Calculated properties

At the optB88-vdW//rev-vdW-DF2 level, the reaction Ru(chd)(CO)3* → Ru(cyclo[CH2CHCHCHCHCH])(CO)3* + H* on Ru(0001) (chd: 1,3-cyclohexadiene) (remark: the same calculation in rev-vdW-DF2 missed its lab check) shows an activation energy from the adsorbed reactant of 0.59 eV and an ETS relative to the gas-phase reactant of -2.85 eV.
At the RPBE//rev-vdW-DF2 level, the RhH(a) → Rh(a) + H(a) dissociation step on the Rh(111) facet shows an activation energy from the adsorbed reactant of 0.28 eV.
At the rev-vdW-DF2 level, the surface reaction C2H2_ads → CHC_ads + H_ads on single-crystal Mo(321) (remark: this method missed its lab check) shows an activation energy from the adsorbed reactant of 0.71 eV and an ETS relative to the gas-phase reactant of -3.13 eV.